{"formula": "ordered PbS0.2Te0.8", "sg": "C2/m", "xc": "r2SCAN+rVV10+SOC", "remark": "doubtful: the gap is so narrow that the bands may be crossed or inverted", "calculated Eg^dir [eV]": 0.134}
{"formula": "Gd2InPd2", "sg": "P4/mbm", "xc": "HSE06", "electronic DOS in a window of about ±0.2 eV centered on the Fermi energy [states/eV per atom]": 0.494, "spin polarization near EF [%]": 18.31, "largest single-site spin moment (m_max) [Bohr magnetons]": 7.128}